First-principles data

Compound & System & Method & Remark & Result \\
\hline
AlHF$_2$* → AlF$_2$* + H* on Al/Ir-terminated IrAl(110) & - & r2SCAN+rVV10//rev-vdW-DF2 & the same calculation in rev-vdW-DF2 missed its lab check & transition-state energy relative to the gas-phase reactant -3.30 eV \\
the reaction Mo(C6H6)2* → Mo(cyclo[CCHCHCHCHCH])(C6H6)* + H* on Mo(110) precovered with 11.4 O per nm² & 1.75 nm² cell & r2SCAN+rVV10//rev-vdW-DF2 & the same calculation in rev-vdW-DF2 missed its lab check on clean surfaces' barriers; the layer has a lower arrangement that the search missed; the barrier may be too high, as the path starts above the reactants' lowest state; the layer rearranges into a higher form than its reference, and a lower one may exist & transition-state energy relative to the gas-phase reactant -0.89 eV \\
the reaction MoOCl4* → MoOCl3* + Cl* on Si-terminated tetragonal MoSi2(112) precovered with 16.9 Si per nm² & 1.24 nm² cell & optB88-vdW//rev-vdW-DF2 & the same calculation in rev-vdW-DF2 missed its lab check on clean surfaces' barriers; the layer has a lower arrangement that the search missed; the saddle has no imaginary mode on a rigid slab; the surface itself rearranges; counts from the reactant's rearranged layer; the saddle is mainly another motion than the bond's breaking & transition-state energy relative to the gas-phase reactant -2.67 eV; change in apparent activation energy relative to the clean surface, both measured from the gas phase 0.11 eV \\
cleavage of fluorine from surface-bound PF$_3$, with PF$_2$ and F both staying adsorbed, on NiSi$_2$(111) terminated by silicon & - & RPBE//rev-vdW-DF2 & - & transition-state energy relative to the gas-phase reactant 1.00 eV \\